Computed values

Within rev-vdW-DF2, atomic Mo adsorbed on Si-terminated tetragonal MoSi2(112) precovered with 12.1 F per nm² (1.24 nm² cell) (remark: the surface itself rearranges; an adsorbed atom has sunk below the surface; may include a further rebuilding of the surface) is found to have a net Bader charge on the adsorbate of 0.61 e, a work function change on adsorption of -0.32 eV and a highest harmonic wavenumber of the adsorbate of 193 cm-1.

Within r²SCAN, an O atom (bonded to 1 Ga and 3 Zn; 3.84 Å from the defect) at an O vacancy holding one H (charge +1; as H on metal; the missing O was bonded to 1 In, 1 Ga and 1 Zn; nearest metals Ga at 2.0 Å, Zn at 2.3 Å, In at 2.7 Å, Zn at 3.3 Å and Zn at 3.5 Å) in amorphous InGaZnO_x (In/Ga/Zn molar ratio 1/3/6) (remark: such values missed their lab check; a learned potential made the glass; includes a lasting rearrangement of the glass) is found to have a quadrupole coupling C_Q of ¹⁷O of -1.24 MHz and a field-gradient asymmetry η of 0.81.

Within ωB97M-V/SMD//B3LYP-D4, H3O⁺-mediated Si–N hydrolysis in the SiN_x cluster model Si(NH2)2(OH)-NHSiH3 in aqueous acid (no further explicit waters, etchant at 1 mol/L, associative path) (remark: this method missed its lab check; probably overstates the barrier, as another protonated group would leave first; with so few waters the separated reactants lie too high, so the etchant seems too reactive; ωB97M-V's Si-N barriers are far below those from measured etch rates) is found to have a gas-phase electronic part of the Gibbs energy barrier at 25 °C of 128.6 kJ/mol, a continuum solvation part of the Gibbs energy barrier at 25 °C of 7.9 kJ/mol, a zero-point part of the Gibbs energy barrier at 25 °C of -14.6 kJ/mol, a thermal enthalpy part of the Gibbs energy barrier at 25 °C of -2.1 kJ/mol and an entropic (-TΔS) part of the Gibbs energy barrier at 25 °C of 4.2 kJ/mol.

F substituting for O neighboring a missing Hf atom in monoclinic HfZrO4 (Pc, no. 7) (polar orthorhombic phase, alternating Hf/Zr (001) layers, charge state -3, O site coordinated by 2 Hf (2.04–2.13 Å) and 1 Zr (2.17 Å)) was studied in r²SCAN (remark: such values missed their lab check), where its initial-state O 1s binding-energy shift from the perfect crystal (one atom 3.7 Å from the defect's centre) equals -0.40 eV.

The reaction C5H7O2* + H2O → Hacac + OH* at a full inhibitor layer of acetylacetone (enol) (bound by Hacac + NH2* → C5H7O2* + NH3; 3.4 per nm²) on amorphous Si3N4 surface with 4.3 NH2 nm⁻² and 4.3 NH nm⁻² (1.16 nm² surface unit cell, gas-phase pressure of 10 Pa) was studied in transition-state theory on ωB97M-V//r2SCAN+rVV10 (remark: r2SCAN+rVV10 missed its lab check on layers' densities and losses; its edge-sharing tetrahedra may be unusually reactive; one patch of a glass that a learned potential made; the slab has a lower form), where its Arrhenius activation energy of desorption of the gaseous product (250 °C) equals 0.55 eV and its log10 of the rate constant of desorption of the gaseous product in s⁻¹ (250 °C) equals 12.5.

Au substituting for C in 4H-SiC (P6_3mc, no. 186) (4H polytype, C(h) site, q = +3, no phonon-carrier scattering, defect concentration 1×10²⁰ cm⁻³) was studied in PBEsol (partly with r2SCAN force constants) + T-matrix and Boltzmann transport (remark: the same calculation in r2SCAN missed its lab check on dopants that give free carriers; from a small supercell, whose images affect the defect strongly), where its mean phonon-defect scattering rate from the mass change alone (2 THz) equals 6.3 ns⁻¹, its mean phonon-defect scattering rate from the mass change alone (3 THz) equals 100 ns⁻¹, its mean phonon-defect scattering rate from the mass change alone (4 THz) equals 820 ns⁻¹, its mean phonon-defect scattering rate from the mass change alone (6 THz) equals 100 ns⁻¹, its mean phonon-defect scattering rate from the mass change alone (8 THz) equals 60 ns⁻¹ and its mean phonon-defect scattering rate from the mass change alone (12 THz) equals 89 ns⁻¹.

the gas-phase reaction CH3CH2CH2N(CH3)CH3 → HN(CH3)2 + CH3CHCH2 was studied in r2SCAN+rVV10//PBE0-D3(BJ) (remark: not checked against measurements), where its reaction enthalpy at 298 K equals 80.7 kJ/mol.

Within scalar-relativistic MP2, the lithium–strontium neutral-atom pair in isolation (lowest-lying state found, measured from the free-atom dissociation limit) (remark: not checked against measurements) is found to have an interaction energy (0.1 Å apart) of 7940.9 eV, an interaction energy (0.125 Å apart) of 5504.6 eV, an interaction energy (0.15 Å apart) of 3985.2 eV, an interaction energy (0.2 Å apart) of 2299.0 eV, an interaction energy (0.25 Å apart) of 1471.6 eV and an interaction energy (0.3 Å apart) of 1017.5 eV.

F⁺ fragment ion production via e⁻ + ZrF2(OH)2 → ZrF(OH)2 + F⁺ + 2e⁻ in the gas phase was studied in r2SCAN-D4//ωB97X-D3(BJ) (remark: not checked against measurements), where its thermochemical threshold energy at 0 K equals 24.20 eV.

Within r2SCAN+rVV10//rev-vdW-DF2, CH3CHNHCH3* dissociation to CH3CNHCH3* + H* at the (111) surface of iridium (remark: the same calculation in rev-vdW-DF2 missed its lab check) is found to have an activation barrier from the adsorbed reactant of 0.40 eV.

An O atom (bonded to 1 Si at 1.61 Å and 2 Hf at 2.11 to 2.26 Å; 0.4 Å into the amorphous SiO2 from the SiO2/HfO2 interface nearest the channel's lower face) in a stack of HfO2/SiO2 on Si0.75Ge0.25(001) strained to Si was studied in HSE (remark: one small model of the interface; the alloy is an ordered stand-in), where its intrinsic-atomic-orbital (IAO) charge of O (ground state) equals -0.85 e.

A surface O atom (bonded to 2 Al, and to Si of the adsorbate; 0.1 Å above the adsorbate-free surface's top heavy atom) beside the adsorbed product of the step SiMe2(NMe2)2 → SiMe2(NMe2)* + NMe2* on pristine α-Al2O3(0001) (coverage = 0.73/nm2) was studied in r2SCAN ΔSCF on r2SCAN+rVV10 geometries (remark: its lab check passed, but had no case like this; the product may have lower forms), where its core-level O 1s binding energy (from the vacuum level of the adsorbate-free surface, calibrated to one measured line) equals 537.01 eV, its core-level O 1s binding-energy shift (relative to the substrate's own line) equals 1.67 eV, its initial-state part of the O 1s shift (relative to the substrate's own line) equals 1.54 eV and its final-state (screening) part of the O 1s shift (relative to the substrate's own line) equals 0.13 eV.